{"compound": "PbI2 monolayer contacted by NbSe2", "method": "r²SCAN+rVV10 with HSE06 band edges", "remark": "this method failed a lab check: a barrier's change between two contacts, against spectra", "hole barrier [eV]": 1.102}
{"compound": "amorphous Al0.9Zn0.1O1.24N0.14/4H-SiC stack", "method": "r²SCAN with hybrid band edges", "remark": "a learned potential made the glass", "hole barrier [eV]": 2.136}
{"compound": "amorphous ZrO2–Re3Hf interface", "method": "r²SCAN with HSE06 band edges", "remark": "a learned potential made the glass; doubtful", "hole barrier [eV]": 4.038}
{"compound": "amorphous HfO2–crystalline MoTiN2 interface", "method": "r²SCAN with HSE06 band edges", "remark": "a learned potential made the glass; doubtful", "hole barrier [eV]": 4.22}